Calculated properties

Within PBEsol, TiGe3C4 (P3m1) is found to have a lowest zone-centre optic mode frequency (negative when imaginary) of 97.69 cm^-1, a mean electronic dielectric constant ε∞ of 10.65, a κL perpendicular to c at 300 K of 131.6 W/m-K, a Tr(κL)/3 at 300 K with zero isotopic mass variance of 211.2 W/m-K and a mean long-wavelength refractive index of 3.263. Within MACE-MPA-0 (machine-learned potential), intermetallic MoRu2Ag (P4/mmm) is found to have a lowest zone-centre optic mode frequency (negative when imaginary) of 86.22 cm^-1. Within r2SCAN+D3(BJ), ordered Cs1.5Rb0.5Se (P-4m2) is found to have a lowest zone-centre optic mode frequency (negative when imaginary) of 40.77 cm^-1, a mean electronic dielectric constant ε∞ of 3.287, a mean long-wavelength refractive index of 1.813 and a birefringence Δn (ne − no) of 0.001. Within HSE06, Pb2LaTaO6 (lead lanthanum tantalum oxide) (R-3) is found to have a lowest zone-centre optic mode frequency (negative when imaginary) of 32.51 cm^-1.